DFT results

- Cr3N [P6_322]: r²SCAN formation energy -0.08 eV per atom
- Co5Cu2 [P3m1]: WC (remark: doubtful: it includes the strain energy of another functional's geometry) formation energy 0.06 eV per atom
- Hf2Au3Cu [P4mm]: PET-MAD-S 1.6 (machine-learned potential) formation energy -0.46 eV per atom
- ordered Hf0.5Zr0.5STe [C2/m]: MS-PBEl (remark: doubtful: it includes the strain energy of another functional's geometry) formation energy -1.19 eV per atom
- La2Rh2Ga [Cmce]: r²SCAN formation energy -0.84 eV per atom
- Ti3MoCo2Si3 [Amm2]: HSE (remark: doubtful: it includes the strain energy of another functional's geometry) formation energy -0.65 eV per atom
- Ca3Ag6Sn5Si [Fmm2]: PET-MAD-S 1.6 (machine-learned potential) formation energy -0.29 eV per atom
- Ag7In6 [R-3m]: r²SCAN formation energy -0.01 eV per atom
- TaW2S4Te2 [Cm]: PET-OMat-S (machine-learned potential) (remark: doubtful: it includes the strain energy of another functional's geometry) formation energy -0.63 eV per atom
- CdSiPAs [Cc]: r²SCAN formation energy -0.25 eV per atom
- Ge2Te3 [P-31m]: r2SCAN+rVV10 formation energy -0.03 eV per atom
- Cd2Hg2SSe3 [Amm2]: HSE formation energy -0.51 eV per atom
- ordered TaVSi2As1.5P0.5 [I4mm]: GGA-PBEsol formation energy -0.56 eV per atom
- GeSeTe [Pmm2], 2D sheet, 1-layer: DFT-LDA formation energy 0.08 eV per atom
- BaMg6Ag3Au [P-6m2]: r2SCAN+D4 (remark: doubtful: it includes the strain energy of another functional's geometry) formation energy -0.27 eV per atom
- VPdS2 [P-6m2]: PET-OMAD-S (machine-learned potential) formation energy -0.84 eV per atom
- RuRhNi2 [I-4m2]: GGA-PBEsol formation energy 0.04 eV per atom
- NaScAs2O7 [C2]: BEEF-vdW (remark: doubtful: it includes the strain energy of another functional's geometry) formation energy -1.95 eV per atom
- Sr2AlBiO6 [I4/m]: HSE formation energy -2.27 eV per atom
- ordered TiTa0.5Nb0.5C2 [P4mm]: r2SCAN+SOC (remark: doubtful: it includes the strain energy of another functional's geometry) formation energy -0.92 eV per atom
- Mg2Sc2Zr [I4/mmm]: DFT-LDA (remark: doubtful: it includes the strain energy of another functional's geometry) formation energy -0.03 eV per atom
- Ir2NiCu2Al5 [Amm2]: HSE (remark: doubtful: it includes the strain energy of another functional's geometry) formation energy -0.69 eV per atom
- Au4Ag4Sn [I4/mmm]: HSE (remark: doubtful: it includes the strain energy of another functional's geometry) formation energy -0.06 eV per atom
- YSc5C2 [C2/m]: r²SCAN formation energy -0.39 eV per atom
- Ba4Sr4Si3Ge [P-43m]: r²SCAN formation energy -0.47 eV per atom
- ordered ZrTe1.5Se0.5 [Cm]: HSE formation energy -1.10 eV per atom
- Co5Pt3Ge4 [Pm]: SOGGA (remark: doubtful: it includes the strain energy of another functional's geometry) formation energy -0.23 eV per atom
- Zr2MoSi2 [P4/mbm]: PET-MAD-S 1.6 (machine-learned potential) formation energy -0.88 eV per atom
- Ga2Al3N5 [Imm2]: MS-B86bl formation energy -0.94 eV per atom
- Ca3LaRh4Sn8 [Cm]: r²SCAN formation energy -0.73 eV per atom
- BiSbTe3 [Pmn2_1], 2D sheet, 1-layer: rVV10 formation energy 0.00 eV per atom
- TiZrTaSe6 [R3], 2D sheet, 1-layer: HSE06+D3(BJ) (remark: doubtful: it includes the strain energy of another functional's geometry) formation energy -1.03 eV per atom